{"compound": "Ag1 Au1 O4 Sr2", "space_group": "C2/m, no. 12", "system": "neutral F interstitial (Fᵢ), 24 atoms per supercell", "method": "r2SCAN", "largest shift of a host atom [Å]": 0.659}
{"compound": "cadmium indate", "space_group": "I4₁/amd, no. 141", "system": "In-site Ag (AgIn), 1 out of 8", "method": "r²SCAN-L", "net spin moment of the cell [μB]": 2, "largest spin moment on one atom [μB]": 0.662}
{"compound": "orthorhombic TlO₄Cl", "system": "(001) surface, 3.7 Å thick", "method": "HSE06", "mean distance to the nearest neighbour [Å]": 1.698, "distance between the film's outermost nuclei [Å]": 2.547, "shortest distance between two atoms [Å]": 1.432}
{"compound": "ordered CdS₀.₄Se₀.₂Te₀.₄", "space_group": "Cm, no. 8", "method": "PBEsol", "energy of formation [eV/atom]": -0.50}
{"compound": "Au1 Co3 Cu3 Sc2", "space_group": "Cm, no. 8", "method": "BEEF-vdW", "net moment [μB/atom]": 0.34}
{"compound": "Hf1 Mn3 Pt12", "space_group": "P4/mmm, no. 123", "method": "PBEsol", "density of states within about 0.4 eV of the Fermi level [states/eV per atom]": 0.716, "spin polarisation near the Fermi level [%]": 31.76, "largest spin moment on one atom [μB]": 3.838}
{"compound": "Br6 Cs2 Np1", "space_group": "Fm-3m, no. 225", "system": "(111) surface, 19.0 Å thick", "method": "PBEsol", "mean distance to the nearest neighbour [Å]": 2.974, "distance between the film's outermost nuclei [Å]": 15.82, "shortest distance between two atoms [Å]": 2.730}
{"compound": "Al1 Au1 Ti1", "space_group": "I4mm, no. 107", "method": "PET-MAD-S 1.6 (machine-learned potential)", "volume [Å³/atom]": 16.3}